m-HfO2, complex formed by Sr replacing Hf and N replacing O, q = +3, 3-coordinate O site, point group C1 by r2SCAN -> average N–O bond length over 2 bonds to the defect N 1.268 Å, net spin magnetic moment 0 μ_B